First-principles data

| formula | method | remark | migration barrier of the pair of substitutional Re and a vacancy on Ir sites [eV] |
|---|---|---|---|
| Re diffusion in bulk Ir | PBEsol | the same calculation in r2SCAN missed its lab check; not relaxed in its magnetic state | 3.60 |